First-principles data

| compound | symmetry | theory | remark | result |
|---|---|---|---|---|
| In3B2Sb3P2 | C2/m | PBEsol+D3 | doubtful | density of states within about 0.2 eV of the Fermi level 0.439 states/eV per atom |
| HgCu2Sc3 | P4/mmm | SG4 | - | elastic constant C33 133.2 GPa; elastic constant C44 59.82 GPa; Poisson's ratio (Hill average) 0.297; longitudinal speed of sound in a polycrystal 4.633 km/s; transverse speed of sound in a polycrystal 2.488 km/s; elastic Debye temperature 315.1 K |